Computed values

crystal & space group & system & method & remark & result \\
\hline
Ag_6 cluster adsorbed on Ag(111) & - & before reaction with the surface & r²SCAN+rVV10 & this method missed its lab check & energy of the heaped or upright form less the flat-lying form 0.31 eV \\
InGaZnO$_{4}$ (amorphous, low density, 5.53 g/cm³) & - & O atom (bonded to 2 Ga and 1 Zn at 1.86 to 1.96 Å), quenched, defect-free, sample ID 4 & HSE06 on r²SCAN geometries & such values missed their lab check; a learned potential made the glass & oxygen-17 quadrupolar coupling C_Q 5.74 MHz \\
reaction Cu(hfac)(cod)* + H* → Cu(cod)* + Hhfac* on Al-terminated θ-CuAl2(001) & - & Hhfac: hexafluoroacetylacetone (enol), cod: 1,5-cyclooctadiene, hfac: hexafluoroacetylacetonate & harmonic transition-state theory on rev-vdW-DF2 & this method missed its lab check on barriers; a bond is so stretched that an adsorbate may be little more than its pieces; the barrier may be far too high, as the path may not begin at the reactant's lowest pose; only an estimate, as no saddle converged & log10 of the forward reaction rate per site in s⁻¹ at unit coverages and 200 °C 4.8; log10 of the forward reaction rate per site in s⁻¹ at unit coverages and 300 °C 6.1; log10 of the forward reaction rate per site in s⁻¹ at unit coverages and 400 °C 7.1 \\
silicon (Si) & - & Tc at an interstitial site, charge -1, spin 1, about Td symmetry, nucleus: Si with 4 Si at 2.35 to 2.36 Å, 4.49 Å from the atom with the most spin, mean of 12 alike & PBEsol on HSE06 geometries & sensitive to the k-mesh & Voronoi atomic spin population ρ 0.013 electrons \\
amorphous Ga-Zn-O with Ga:Zn = 1:2 & - & O atom (bonded to 4 Zn; 3.08 Å from the defect) at an O vacancy holding one H (charge +1; as H on metal; the missing O was bonded to 4 Zn; nearest metals Zn at 1.8 Å, Zn at 2.0 Å, Zn at 2.5 Å, Zn at 3.0 Å and Ga at 3.0 Å) & HSE06 on r²SCAN geometries & such values missed their lab check; a learned potential made the glass & oxygen-17 quadrupolar coupling C_Q -2.30 MHz \\
AlN(10-10) passivated with one NH$_{2}$ group on every outermost Al and one H atom on every outermost N & - & band of the Al-N stretch of NH2 bonded to Al (mixed with the motion of the slab's own bonds; 2 modes per cell) at the reacting site before the step N-H* + SiMe3(NMe2) → N-SiMe3* + HNMe2, supercell cross-section 0.9 nm² & PBEsol & not checked against measurements; rough, from few k-points & integrated IR absorption intensity per cell, summed over both in-plane polarisations 40 km/mol \\
initially unpassivated iridium (111) surface with chlorine adsorbed to an areal density of 5.2 atoms/nm² & - & reaction Cl(g) → Cl(surface), 0.76 nm^2 surface supercell & RPBE//r²SCAN+rVV10 & r2SCAN+rVV10 missed its lab check & cumulative average reaction energy up to this coverage, starting from zero -2.43 eV \\
a-SiO$_{2}$ (4.1 OH/nm²) & - & reaction [C11H19O2]* + Mo(CO)6 → [C11H19O2]Mo(CO)5* + CO at a full inhibitor layer of 2,2,6,6-tetramethyl-3,5-heptanedione (enol) (bound by Hthd + OH* → C11H19O2* + H2O; 1.4 per nm²), less one molecule per cell,, surface cell area 1.45 nm², p = 10 Pa & transition-state theory on rev-vdW-DF2//r²SCAN+rVV10 & not checked against measurements; from a constrained structure, not a true saddle; one patch of a glass that a learned potential made; the slab has a lower form; with estimated vibrations & log10[k(250 °C)/s⁻¹] for the adsorbed precursor state reacting -14.3 \\
[RuF5(OH)]3- (solvent: water) & - & spin-1/2 octahedral complex & B3LYP-D4/C-PCM with 12 explicit outer waters & - & ⟨d(Ru–F)⟩ 2.047 Å; Ru–O(H) bond length (avg.) 1.978 Å; hydrogen-bond number N$_{HB}$ (donor: solute, acceptor: outer waters) 1; H-bond count with outer waters (solute as acceptor) 11 \\
amorphous gallium zinc oxide (Ga:Zn = 5:1 in atomic ratio) with interstitial hydrogen & - & sample #1, 174 atoms & HISS & a learned potential made the glass; the activation energy is too high, to judge by measurements & activation energy for long-range migration out of the deepest trap site, charge +1 1.58 eV \\
bare Pt(111) & - & MoCl5 adsorbed on a full inhibitor layer of (dimethylamino)trimethylsilane (bound by SiMe3(NMe2) → SiC5H14N* + ½ H2; 1.8 per nm²), 1.67 nm² cell & transition-state theory on optB88-vdW//r²SCAN+rVV10 & not checked against measurements; its electronic state is in doubt; the inhibitors move aside, over an unknown barrier; with estimated vibrations & Arrhenius activation energy of molecular desorption at 400 °C 1.55 eV; log10 of the rate coefficient for molecular desorption in s⁻¹ at 250 °C 3.2; log10 of the rate coefficient for molecular desorption in s⁻¹ at 400 °C 6.6; log10 of the rate coefficient for molecular desorption in s⁻¹ at 550 °C 8.7 \\
amorphous Si$_{3}$N$_{4}$ surface with 4.3 NH$_{2}$ nm⁻² and 4.3 NH nm⁻² & - & full inhibitor layer of acetic acid (bound by AcOH + NH2* → C2H3O2* + NH3), inhibitor coverage 4.3 nm⁻² (molecules), 1.16 nm² cell & optB88-vdW//r²SCAN+rVV10 & r2SCAN+rVV10 missed its lab check on layers' densities and losses; one patch of a glass that a learned potential made; the slab has a lower form & mean energy of reaction per molecule -0.60 eV; ΔE$_{r}$ of re-attaching the weakest-held molecule -0.51 eV \\
a-HfO$_{2}$ (6.7 OH/nm²) & - & reaction [C2H5O]* + HfI4 → I* + [C2H5O]HfI3 at a full inhibitor layer of ethanol (bound by EtOH + OH* → C2H5O* + H2O; 5.9 per nm²), less one molecule per cell,, simulation cell cross-section 1.19 nm² & r²SCAN+rVV10 & not checked against measurements; one patch of a glass that a learned potential made & ΔE$_{rxn}$ (separated reactants → separated products) -0.52 eV \\
clean monoclinic ZrO$_{2}$(-111) substrate after NO adsorption & - & coverage 0.75 × 10¹⁴ cm⁻², molecular state & ωB97M-V//r²SCAN+rVV10 & not checked against measurements & energy of adsorption, negative when adsorption is favorable -0.43 eV \\
Si–N bond-breaking reaction between H$_{3}$PO$_{4}$ and Si(NH$_{2}$)$_{2}$-NH in the Si3N4 model ring Si(NH$_{2}$)$_{2}$NH(SiH$_{2}$NH)$_{2}$ under aqueous conditions & - & extra explicit waters: 3, etchant: 1 M, mechanism: associative & PBE0-D3(BJ)/SMD//B3LYP-D4 & this method missed its lab check; ωB97M-V's Si-N barriers are far below those from measured etch rates & Gibbs free energy barrier at 25 °C (largest rise from the reactants or any preceding minimum) 23.2 kJ/mol; log10(k$_{Eyring}$/s⁻¹) per bond at 25 °C with 1 mol/L etchant 8.7 \\
surface reaction CH$_{3}$C(O)CHO_ads → CH$_{3}$C(O)CO_ads + H_ads on single-crystal Cu(111) & - & - & rev-vdW-DF2 & - & length of the breaking C-H bond in the transition state 1.81 Å; imaginary frequency of the transition state (magnitude, rigid slab) 736 1/cm; net atomic Bader charges summed over the adsorbate in the transition state -0.81 e; ZPE correction to the forward barrier -0.18 eV \\
pristine TiN(100) & - & bis(ethylcyclopentadienyl)ruthenium adsorbed on a full inhibitor layer of benzotriazole (bound by benzotriazole → C6H4N3* + ½ H2; 5.0 per nm²), less one molecule per cell,, surface cell area 1.78 nm², p = 10 Pa & transition-state theory on r²SCAN+rVV10 & not checked against measurements; with estimated vibrations & lg θ$_{eq}$ for molecular adsorption at 250 °C, with no reactions considered -8.6 \\
short-circuited metal-insulator-metal stack (metal: Al(111), insulator: wurtzite Al$_{0.67}$Sc$_{0.33}$N(0001)) & - & 8 cation planes thick, ordered alloy with zigzag chains of the rarer cation, fcc Al strained to fit the film, abrupt single-domain model, with 2/3 N added for each outermost cation at its top interface, polarized toward the top interface, planes counted from the interface that the polarization points away from & r²SCAN+rVV10 & not checked against measurements; an electrode reconstructed & out-of-plane polar cation–anion displacement in cation layer 1 0.49 Å; out-of-plane polar cation–anion displacement in cation layer 2 0.51 Å; out-of-plane polar cation–anion displacement in cation layer 3 0.51 Å; out-of-plane polar cation–anion displacement in cation layer 4 0.51 Å; out-of-plane polar cation–anion displacement in cation layer 5 0.51 Å; out-of-plane polar cation–anion displacement in cation layer 6 0.51 Å \\
gas-phase dissociative electron attachment e⁻ + B(CH2SiMe3)Cl2 → BCl2⁻ + CH2SiMe3 & - & - & r²SCAN-D4//ωB97X-D3(BJ) & not checked against measurements & thermodynamic threshold energy at 0 K 3.21 eV \\
gaseous Ga(NH2)2⁻ & - & singlet, anion of: diamidogallium & ωB97X-D3(BJ) & - & Ga Hirshfeld charge -0.21 e; net charge of each amido ligand from Hirshfeld population analysis -0.39 e \\
clean (110) surface of tungsten & - & I atom (bonded to 3 W of the surface; one of 2 alike) of reacted SiH2I2 (split into SiH2 (on W) and 2 × I (on W)), adsorbed at a surface density of 0.88 × 10¹⁴ per cm² & RPBE ΔSCF on r²SCAN+rVV10 geometries & its lab check passed, but had no case like this; other products may be lower & iodine 3d5/2 electron binding energy below the Fermi level after calibration against a single experimental peak 620.38 eV \\
the aqueous cleavage of the Si-O bond of Si(OH)3-OSiH3 (a cluster model of SiO2) by HF & - & 2 further explicit waters, etchant at 1 mol/L, associative path & LC-ωPBE-D3(BJ)/SMD//B3LYP-D4 & this method missed its lab check; in ωB97M-V/SMD it lies below a neighboring minimum, so is no barrier from that side & free energy of the hydrogen-transfer transition state TS2 with respect to the isolated reactants at 25 °C 47.1 kJ/mol; free energy at 25 °C of the third activated complex (cleavage of the Si-O bond) with the separated reactants taken as zero 46.1 kJ/mol \\
O interstitial in 10:1:1 (In:Ga:Zn) amorphous In-Ga-Zn oxide & - & O_a–O_b peroxo species when q = 0, r(O_a–In) = 2.29, 2.37 Å, r(O_b–Zn) = 2.07 Å, r(O_b–In) = 2.18, 2.30 Å & HISS & a learned potential made the glass; not checked against measurements, and a related check on crystals missed; one site in one model & (2-/0) CTL below the CBM 1.09 eV; (2-/0) CTL above the VBM 1.89 eV \\
amorphous phase of In-Ga-Zn-O with 2:1:1 cation stoichiometry & - & O atom (bonded to 1 In and 2 Ga; 2.75 Å from the defect) at interstitial H (charge -1; as a hydroxyl; nearest metals In at 2.5 Å, In at 2.7 Å, Zn at 2.7 Å, In at 2.8 Å and Ga at 3.0 Å) & LAK on r²SCAN geometries & such values missed their lab check; a learned potential made the glass; metals trap two of the electrons, and in HSE06 such forms are almost never as stable as charge +1; includes a lasting rearrangement of the glass & oxygen-17 quadrupolar coupling C_Q 5.62 MHz \\
Au & Fm-3m & interstitial O, most stable site, O next to 4 Au, O taken from O2 gas & r²SCAN & this method missed its lab check on heats of solution & solution energy without ZPE correction 1.19 eV; E$_{sol}$ (with ZPE) 1.21 eV \\
Cl substituting for Ni at the Σ3 (111)[1-10] symmetric tilt grain boundary in CsCl-type NiAl & - & 1.76 solute atoms per nm² & r²SCAN + Landauer transport & this method missed its lab check on pure metals' clean boundaries; may not be converged & Δγ$_{GB}$ (specific resistance change from the clean GB) 0.427 fΩ m²; resistance-area product 1.13 fΩ m²; average electron reflection coefficient 54.9 %; conductance per area from the Landauer formula 0.4871 ×10¹⁵ S/m² \\
surface reaction AlH$_{3}$Br_ads → AlH$_{3}$_ads + Br_ads on single-crystal Mo(110) & - & - & harmonic transition-state theory on optB88-vdW//rev-vdW-DF2 & the same calculation in rev-vdW-DF2 missed its lab check on barriers; no saddle, as the path falls straight to the products; further bonds break past the saddle & log10 of the reverse rate constant in s⁻¹ at 300 °C, per site at unit coverages 9.1 \\
V_N near the Si$_{2}$N$_{2}$O/Si(001) interface & - & at a depth of 4.6 Å in amorphous Si$_{2}$N$_{2}$O from interface 2, 3-fold coordinated by Si & HISS & one site in one model; a metastable level in HSE06; the same calculation in HSE06 missed its lab check & (0/-1) charge transition level above the Si VBM 1.15 eV \\
F⁻-induced Si–C bond scission in Si(OSiH$_{3}$)$_{2}$(OH)–CH$_{3}$ (low-k SiCOH cluster model) in aqueous solution & - & extra explicit waters: 3, etchant: 1 M, mechanism: associative & PBE0-D3(BJ)/SMD//B3LYP-D4 & this method missed its lab check; the change with temperature is unreliable & log10(k$_{Eyring}$/s⁻¹) per bond at 80 °C with 1 mol/L etchant -14.0 \\
gas-phase oxidative addition MoCp2 + SiH2Cl2 → MoH(SiHCl2)Cp2 & - & - & ωB97X-D3(BJ) & - & Hirshfeld charge on Mo in the product 0.32 e \\
Ar + Co system (two neutral atoms in free space) & - & lowest state found, head-on (180° c.m. scattering), c.m. energies & scalar-relativistic PBE0 & not checked against measurements & distance of closest approach r$_{0}$ at E = 1000 eV 0.4884 Å; distance of closest approach r$_{0}$ at E = 3000 eV 0.3269 Å \\
diamond (carbon) & - & C interstitial, charge -1, spin 1/2, about C2v symmetry, nucleus: C with 4 C at 1.40 to 1.58 Å, 2.2 Å from the atom with the most spin, mean of 2 alike & HSE06 & - & smallest-magnitude principal value of the ¹³C hyperfine tensor 61.9 MHz; principal ¹³C hyperfine coupling constant of intermediate magnitude 63.2 MHz; A(¹³C) principal value (largest in magnitude) 79.1 MHz; core spin-polarisation contribution to the ¹³C Fermi contact term -3.87 MHz \\